Computed values

the insertion of AlF into H3Si-SiH2OH was studied in ωB97M-V (Psi4, def2-TZVPD), where its reaction energy ΔE equals -32.08 kJ/mol and its singlet-triplet energy difference of the attacking reactant equals 357.45 kJ/mol.
the insertion of Ga(CH3) into H3Si-SiH3 was studied in ωB97M-V (Psi4), where its reaction energy ΔE equals -75.19 kJ/mol and its singlet-triplet energy difference of the attacking reactant equals 225.22 kJ/mol.